Simulation summary

hybrid DFT (HSE06) predicts that the (110) surface of Hf3Zr2C5 (space group I4/mmm) (9.3 Å film) has a calculated E_g of 0.0 eV.
DFT (PBEsol) gives a molybdenum dopant on a niobium site (3-fold site) in hexagonal niobium nitride (space group P-62m) (1 in 18) a N(E) within ~0.4 eV of E_F of 0.211 states/eV per atom.
hybrid DFT (HSE06) predicts that the neutral indium vacancy in orthorhombic InGeI3 (space group Cmcm) (30-atom cell, from the pure elements) (remark: doubtful: it includes the strain energy of another functional's geometry) has an E_f of 1.5 eV.
DFT (r2SCAN) predicts that B substituting for N in Hf5Zr2N2 (space group C2/m) (1 in 8) (remark: doubtful: two programs disagree under PBEsol) has a substitutional energy of 3.0 eV.
HSE12 predicts that monoclinic BaTiS4 (space group C2/c) has a calculated lowest direct band-gap energy E_dir of 2.677 eV.
DFT (PBEsol) gives orthorhombic Sc3CuO (space group Cmcm) (remark: without LO-TO splitting) a top zone-centre optical mode of 388 1/cm.
DFT (LDA) gives Pb substituting for Bi (site 1 of 4) in BiBr (space group P-1) (1 in 16) (remark: doubtful: it includes the strain energy of another functional's geometry) a substitutional energy of 0.1 eV.
hybrid DFT (HSE06) predicts that the (1 1 0) facet of tetragonal TiNi2Cu (space group P4/mmm) (8.6 Å film) has a N(E) within ~0.2 eV of E_F of 0.372 states/eV per atom.
PBEsol+DMFT predicts that hexagonal Sc6FeTe2 (space group P-62m) has a max. long-lived d moment (PM state) of 0.310 μB and a largest instantaneous d-shell moment m_inst of 1.810 μB.
vdW-DF-cx gives an ultrathin sheet of monoclinic InBiS (space group C2/m) (5 layers) a conduction band minimum below the vacuum level of 4.2 eV.
DFT (r2SCAN) predicts that the (110) surface of MgTiIrGa (space group F-43m) (15.3 Å film) has an average nearest-neighbor distance of 2.619 angstrom, a film thickness (nucleus to nucleus) of 14.88 angstrom and a minimum nearest-neighbour distance of 2.511 angstrom.
r²SCAN+SOC predicts that a neutral V vacancy (site 1 of 4) in HfV8Mo3 (space group P3m1) (36-atom cell) has a N(E) within ~0.4 eV of E_F of 0.870 states/eV per atom.
DFT (r2SCAN) predicts that a tungsten dopant on a hafnium site in rhombohedral HfNb4MoN6 (space group R3) (1 in 4) has a lattice constant a of 5.131 angstrom, a c-axis lattice parameter of 16.78 angstrom, an average nearest-neighbor distance at the 6-coordinate dopant site of 2.150 angstrom and a lattice volume change on a per-atom basis of -0.525 %.
r²SCAN+SOC gives the (0 1 0) facet of orthorhombic Ir3B2 (space group Fdd2) (6.0 Å film) a specific surface energy of 2.8 J/m^2.
MACE-MPA-0 (machine-learned potential) predicts that Ta substituting for Ti in Gd2Ti2O7 (space group Fd-3m) (1 in 8) has a substitutional energy of 0.3 eV.
vdW-DF2 gives a neutral N vacancy in MgLaNO (space group Pmc21) (32-atom cell) a calculated maximum bandgap in the neighbourhood of the Fermi energy of 0.324 eV and a calculated E_LUMO − E_HOMO of 0.324 eV.
DFT (r2SCAN) gives a sheet of SnGeSb4Te8 (space group C2/m) (2 layers) (remark: doubtful) a directionally averaged hole effective mass (harmonic mean) of 0.246 m₀.
r²SCAN+D3(BJ) gives monoclinic Ti2Sn3S4Se6 (space group Cm) (remark: doubtful) a directionally averaged hole effective mass (harmonic mean) of 0.393 m₀.
r²SCAN+rVV10 gives hexagonal diiron silicide (space group P-62m) a N(E) within ~0.4 eV of E_F of 0.448 states/eV per atom, a near-E_F spin polarization of -63.71 % and a maximum spin magnetic moment on a single atom of 2.581 μB.
DFT (PBEsol) gives monoclinic Rh2AsSb (space group P21/c) a wavenumber of the lowest-lying optical phonon at the Brillouin zone centre (negative if imaginary) of 68.41 1/cm.
DFT (r2SCAN) gives the (1 0 0) facet of monoclinic Ba2PtPd (space group P21/m) (5.7 Å film) (remark: doubtful) an electron work function of 1.8 eV.
HSE06+D3(BJ) predicts that Zn substituting for In in InSiTe3 (space group P-31m) (1 in 6) has a calculated E_LUMO − E_HOMO of 0.000 eV.
HSEsol gives the (1 1 0) facet of tetragonal Fe4Pd4Ni (space group I4/mmm) (11.4 Å film) an electron work function of 4.2 eV.
DFT (r2SCAN) gives the (0 1 0) facet of orthorhombic CaNbBi2O8 (space group Cmmm) (3.6 Å film) an average nearest-neighbor distance of 2.068 angstrom, a film thickness (nucleus to nucleus) of 2.718 angstrom and a minimum nearest-neighbour distance of 1.921 angstrom.
DFT (PBEsol) gives a neutral Ni vacancy (4-fold site) in ScNi3B2 (space group Imma) (36-atom cell) a N(E) within ~0.4 eV of E_F of 0.531 states/eV per atom.
DFT (PBEsol) gives HfTi3Pt6 (space group Amm2) a N(E) within ~0.4 eV of E_F of 0.659 states/eV per atom and an excess enthalpy over a mechanical mixture of I4/mmm Hf2Pt3 and I4/mmm Ti2Pt3 of 9.013 meV/atom.
r²SCAN+rVV10 gives a boron dopant on a carbon site (next to 3 Mn and 3 Ti) in trigonal MnTi3C2As2 (space group P3m1) (1 in 8) a N(E) within ~0.4 eV of E_F of 0.437 states/eV per atom, a near-E_F spin polarization of -12.94 %, a net spin magnetisation per cell of 7.751 μB and a maximum spin magnetic moment on a single atom of 2.528 μB.
DFT (r2SCAN) predicts that the (10-10) facet of hexagonal ZrNiGe (space group P63mc) (7.1 Å film) has an electron work function of 4.8 eV.
TM predicts that tetragonal YbGa2Al2 (space group I4/mmm) has an average volume per atom of 19 Å^3/atom.
DFT (LDA) predicts that the (110) surface of YScCu2 (space group P4/mmm) (4.7 Å film) has an electron work function of 2.6 eV.
PET-OMat-S (machine-learned potential) gives AgCu3 (space group R-3m) a G_H of 34.20 GPa, a Hill-averaged Young's modulus of 93.83 GPa, an elastic stiffness constant C11 of 186.1 GPa, an elastic stiffness constant C12 of 102.5 GPa, an elastic stiffness constant C13 of 82.54 GPa and an elastic stiffness constant C33 of 192.7 GPa.
hybrid DFT (HSE06) predicts that Mg2Ta2O7 (space group P-1) has a calculated lowest direct band-gap energy E_dir of 5.630 eV.